Crystal & Space group & Case & Functional & Remark & Result & observed \\
\hline
monoclinic O$_6$SbSr$_2$Y & C2/m, monoclinic & - & PBEsol & - & mean electron mass 0.42 electron masses & - \\
orthorhombic AuHfIrPt & Pmmm, orthorhombic & - & HSE06 & without LO-TO splitting & top optical phonon 172 cm⁻¹ & - \\
cubic InSc$_7$ & Fm$\bar{3}$m, cubic & - & AM05 & without LO-TO splitting & top optical phonon 230 cm⁻¹ & - \\
orthorhombic TaTiW$_2$ & Imm2, orthorhombic & - & LDA & - & density of states within about 0.2 eV of the Fermi level 0.922 states/eV per atom; mean Fermi velocity 4.179 10⁵ m/s & - \\
hcp Zn & P63/mmc & started as hcp & PBEsol & - & density of states within about 0.2 eV of the Fermi level 0.180 states/eV per atom; mean Fermi velocity 14.66 10⁵ m/s; Drude plasma energy (mean over directions) 9.225 eV; Drude plasma energy (in the basal plane) 8.535 eV; Drude plasma energy (along c) 10.47 eV; resistivity times mean free path, ρλ (mean over directions) 9.196 10⁻¹⁶ Ω m² & plasma energy 10 eV, plasma energy 10.01 eV \\
tetragonal Al$_2$GeMgN$_4$ & I$\bar{4}$, tetragonal & - & AM05 & - & calculated band gap 2.92 eV & - \\
β-Ge$_2$Mo & - & - & r²SCAN+D3(BJ) & - & density of states within about 0.2 eV of the Fermi level 0.147 states/eV per atom & - \\
rhombohedral Hg$_4$S$_2$Te$_3$Zn & R3m, rhombohedral & - & Stillinger-Weber (force field) & - & lowest optical phonon at the zone centre (negative if imaginary) 24.50 cm⁻¹ & - \\
monoclinic Pt$_5$Ta & C2/m, monoclinic & - & MACE-MPA-0 (machine-learned potential) & - & energy of formation -0.54 eV per atom & - \\
Zr2InC MAX phase & P63/mmc & - & PBEsol & - & resistivity from phonons at 300 K (in the basal plane) 10.66 μΩ cm; resistivity from phonons at 300 K (along c) 55.08 μΩ cm; electron-phonon coupling constant λ 0.167; electrons' mean free path at 300 K 14.64 nm & - \\
triclinic AlPS$_2$SeTe & P1, triclinic & SL with (m, n) = (2, 2) & r2SCAN & - & static permittivity 8.3 & - \\
orthorhombic CdMg$_3$SeTe$_3$ & Amm2, orthorhombic & - & PBEsol+D3(BJ) & - & static permittivity 8.4 & - \\